Simulation summary

With perturbation theory (r2SCAN), we obtain for gallium(III) selenide in #12 (temperature: 900, bands: hse06, carriers: holes, doping: 19) an electronic permittivity, as AMSET was given it of 6.1.
Calculations on HfCu3NaSe4 in #215 (temperature: 900, bands: hse06, carriers: electrons, doping: 19) with perturbation theory (r2SCAN) yield an electronic permittivity, as AMSET was given it of 5.8.
Calculations on FeWGe in #216 (temperature: 900, bands: hse06, carriers: holes, doping: 19) with perturbation theory (r2SCAN) yield an electronic permittivity, as AMSET was given it of 25.7.
With perturbation theory (r2SCAN), we obtain for arsenic tritelluride in #14 (temperature: 300, bands: hse06, carriers: holes, doping: 19) an electronic permittivity, as AMSET was given it of 14.9.
Calculations on cubic lithium bismuthide in #225 (temperature: 300, bands: hse06, carriers: electrons, doping: 19) with perturbation theory (r2SCAN) yield an electronic permittivity, as AMSET was given it of 10.6.
With perturbation theory (r2SCAN), we obtain for GaRh3O6 in Pc (temperature: 900, bands: hse06, carriers: electrons, doping: 19) an electronic permittivity, as AMSET was given it of 10.5.
With perturbation theory (r2SCAN), we obtain for Sn4AlInRb2 in #4 (temperature: 900, bands: hse06, carriers: electrons, doping: 19) an electronic permittivity, as AMSET was given it of 19.1.
Calculations on KHf2SbS6 in C2/m (temperature: 600, bands: hse06, carriers: electrons, doping: 21) with perturbation theory (r2SCAN) yield an electronic permittivity, as AMSET was given it of 6.1.
With perturbation theory (r2SCAN), we obtain for HgCu2SiTe4 in #31 (temperature: 600, bands: hse06, carriers: holes, doping: 19) an electronic permittivity, as AMSET was given it of 12.2.
Calculations on Sr2GeI2 in P21/m (temperature: 600, bands: hse06, carriers: holes, doping: 19) with perturbation theory (r2SCAN) yield an electronic permittivity, as AMSET was given it of 6.4.
With perturbation theory (r2SCAN), we obtain for Al2GaInSb4 in #82 (temperature: 900, bands: hse06, carriers: electrons, doping: 19) an electronic permittivity, as AMSET was given it of 12.1.
Calculations on chalcopyrite GaInP2 (temperature: 300, bands: hse06, carriers: holes, doping: 19) with perturbation theory (r2SCAN) yield an electronic permittivity, as AMSET was given it of 9.5.
With perturbation theory (r2SCAN), we obtain for CdHgAs2P2 in #76 (temperature: 600, bands: hse06, carriers: electrons, doping: 19) an electronic permittivity, as AMSET was given it of 11.6.
With perturbation theory (r2SCAN), we obtain for Au2AgGe2Si3P6 in #121 (temperature: 900, bands: hse06, carriers: holes, doping: 19) an electronic permittivity, as AMSET was given it of 19.1.
With perturbation theory (r2SCAN), we obtain for Au3Ge5P6 in I-43m (temperature: 900, bands: hse06, carriers: electrons, doping: 19) an electronic permittivity, as AMSET was given it of 20.6.
Calculations on indium(III) selenide in #4 (temperature: 600, bands: hse06, carriers: electrons, doping: 19) with perturbation theory (r2SCAN) yield an electronic permittivity, as AMSET was given it of 8.5.
Calculations on SnIn3Ni4Zr4Li3 in #160 (temperature: 300, bands: hse06, carriers: electrons, doping: 19) with perturbation theory (r2SCAN) yield an electronic permittivity, as AMSET was given it of 22.4.
With perturbation theory (r2SCAN), we obtain for CsYTe2 in R-3m (temperature: 900, bands: hse06, carriers: holes, doping: 19) an electronic permittivity, as AMSET was given it of 5.8.
With perturbation theory (r2SCAN), we obtain for ScAgTe2 in #113 an electronic permittivity, as AMSET was given it of 13.0.
Calculations on Nb3Cu7Cs2Te12 in #44 (temperature: 300, bands: hse06, carriers: electrons, doping: 19) with perturbation theory (r2SCAN) yield an electronic permittivity, as AMSET was given it of 7.2.
Calculations on HfI2 in P63/mmc (temperature: 600, bands: hse06, carriers: holes, doping: 19) with perturbation theory (r2SCAN) yield an electronic permittivity, as AMSET was given it of 11.0.
Calculations on Tl3ScSi2Te6 in P-31c (temperature: 600, bands: hse06, carriers: electrons, doping: 19) with perturbation theory (r2SCAN) yield an electronic permittivity, as AMSET was given it of 9.7.
With perturbation theory (r2SCAN), we obtain for SrPt4As6 in C2/c an electronic permittivity, as AMSET was given it of 20.5.
With perturbation theory (r2SCAN), we obtain for Mo2KO4 in #2 (temperature: 900, bands: hse06, carriers: electrons, doping: 19) an electronic permittivity, as AMSET was given it of 7.0.
Calculations on barium triselenide in #113 (temperature: 600, bands: hse06, carriers: electrons, doping: 19) with perturbation theory (r2SCAN) yield an electronic permittivity, as AMSET was given it of 7.2.
With perturbation theory (r2SCAN), we obtain for Ag3CsS2 in #164 (temperature: 900, bands: hse06, carriers: holes, doping: 19) an electronic permittivity, as AMSET was given it of 4.3.
With perturbation theory (r2SCAN), we obtain for kesterite SnZnAg2Te4 (temperature: 600, bands: hse06, carriers: holes, doping: 19) an electronic permittivity, as AMSET was given it of 11.2.
With perturbation theory (r2SCAN), we obtain for Sr2HgSn in Fm-3m (temperature: 600, bands: hse06, carriers: holes, doping: 19) an electronic permittivity, as AMSET was given it of 47.2.
With perturbation theory (r2SCAN), we obtain for half-Heusler PbPtZr (temperature: 900, bands: hse06, carriers: holes, doping: 19) an electronic permittivity, as AMSET was given it of 18.3.
Calculations on PdAg2O3 in #8 (temperature: 900, bands: hse06, carriers: electrons, doping: 19) with perturbation theory (r2SCAN) yield an electronic permittivity, as AMSET was given it of 12.7.
With perturbation theory (r2SCAN), we obtain for CdHg2MgTe4 in #121 an electronic permittivity, as AMSET was given it of 8.9.
Calculations on In2SiTe in #122 (temperature: 600, bands: hse06, carriers: holes, doping: 19) with perturbation theory (r2SCAN) yield an electronic permittivity, as AMSET was given it of 12.0.